Compound  Space group  Case  Theory  Coherence fraction κC/κL at 600 K (MLIP, BTE) [%]  Fractional four-phonon scattering rate Γ4/Γ_tot of heat-carrying phonons at 600 K from the Boltzmann transport equation (BTE) using an ML interatomic potential [%]  κ-weighted median phonon MFP (MLIP, BTE, 600 K) [nm]  κL along a at 600 K (MLIP, BTE) [W m⁻¹ K⁻¹]  MLIP-based phonon thermal conductivity in the b direction at 600 K from Boltzmann transport theory [W m⁻¹ K⁻¹]  κL along c at 600 K (MLIP-BTE) [W m⁻¹ K⁻¹]
Sr3Al2Si3O12  Ia-3d, #230  temperature: 600  Boltzmann equation in PET-MAD, on a structure that the potential relaxed and DFT didn't  28.92  5.8  32.0  3.80  3.80  3.80
YAG (Y3Al5O12)  Ia-3d  temperature: 600  Boltzmann equation in PET-MAD, on a structure that the potential relaxed and DFT didn't  26.87  4.2  62.4  5.19  5.19  5.19
Sr3UO6  R-3  temperature: 600  Boltzmann equation in PET-OMat, on a structure that the potential relaxed and DFT didn't  17.00  7.0  27.0  2.62  2.62  2.33